Ta4TiS8 (P6_3/mmc)
functional: r2SCAN
Ti 3d contribution to N(EF) in states per eV per Ti atom: 1.47
Ta 5d contribution to N(EF) in states per eV per Ta atom: 0.48
S 3p contribution to N(EF) in states per eV per S atom: 0.078

Ni2LaBaP2 (P-3m1)
functional: r2SCAN
Ba 5d contribution to N(EF) in states per eV per Ba atom: 0.18
La 5d contribution to N(EF) in states per eV per La atom: 0.27
La 4f contribution to N(EF) in states per eV per La atom: 0.047
Ni 3d contribution to N(EF) in states per eV per Ni atom: 0.45
P 3p contribution to N(EF) in states per eV per P atom: 0.26

In3Ni2 (P-3m1)
functional: r2SCAN
Ni 3d contribution to N(EF) in states per eV per Ni atom: 0.39
In 5s contribution to N(EF) in states per eV per In atom: 0.034
In 5p contribution to N(EF) in states per eV per In atom: 0.20

Ga9Ni3Ca2 (C2/c)
functional: r2SCAN
Ca 3d contribution to N(EF) in states per eV per Ca atom: 0.22
Ni 3d contribution to N(EF) in states per eV per Ni atom: 0.18
Ga 4s contribution to N(EF) in states per eV per Ga atom: 0.028
Ga 4p contribution to N(EF) in states per eV per Ga atom: 0.12

In2Cu2PtNiZr2 (P-4m2)
functional: r2SCAN
Zr 4d contribution to N(EF) in states per eV per Zr atom: 0.67
Ni 3d contribution to N(EF) in states per eV per Ni atom: 0.34
Pt 5d contribution to N(EF) in states per eV per Pt atom: 0.18
Cu 3d contribution to N(EF) in states per eV per Cu atom: 0.13
In 5s contribution to N(EF) in states per eV per In atom: 0.010
In 5p contribution to N(EF) in states per eV per In atom: 0.22

YAg2Zn4 (I4/mmm)
functional: r2SCAN
Y 4d contribution to N(EF) in states per eV per Y atom: 0.71
Ag 4d contribution to N(EF) in states per eV per Ag atom: 0.045
Zn 3d contribution to N(EF) in states per eV per Zn atom: 0.006

Mn3CP (Cmcm)
functional: r2SCAN
Mn 3d contribution to N(EF) in states per eV per Mn atom: 0.59
C 2p contribution to N(EF) in states per eV per C atom: 0.066
P 3p contribution to N(EF) in states per eV per P atom: 0.10

Sr4Ba2As3O2 (I4/mmm)
functional: r²SCAN+rVV10
Ba 5d contribution to N(EF) in states per eV per Ba atom: 0.19
Sr 4d contribution to N(EF) in states per eV per Sr atom: 0.11
As 4s contribution to N(EF) in states per eV per As atom: 0.002
As 4p contribution to N(EF) in states per eV per As atom: 1.34
O 2p contribution to N(EF) in states per eV per O atom: 0.093

CuPd (R-3m)
functional: r2SCAN
Pd 4d contribution to N(EF) in states per eV per Pd atom: 0.61
Cu 3d contribution to N(EF) in states per eV per Cu atom: 0.099

GaIr2Ba2 (C2/c)
functional: r2SCAN
Ba 5d contribution to N(EF) in states per eV per Ba atom: 0.25
Ir 5d contribution to N(EF) in states per eV per Ir atom: 0.37
Ga 4s contribution to N(EF) in states per eV per Ga atom: 0.055
Ga 4p contribution to N(EF) in states per eV per Ga atom: 0.54

Ag3Li4RbF12 (Im-3)
functional: r2SCAN
Ag 4d contribution to N(EF) in states per eV per Ag atom: 2.27
F 2p contribution to N(EF) in states per eV per F atom: 0.68

Sc3Ru3SiP2 (P-62m)
functional: r2SCAN
Sc 3d contribution to N(EF) in states per eV per Sc atom: 0.20
Ru 4d contribution to N(EF) in states per eV per Ru atom: 0.46
Si 3p contribution to N(EF) in states per eV per Si atom: 0.12
P 3p contribution to N(EF) in states per eV per P atom: 0.050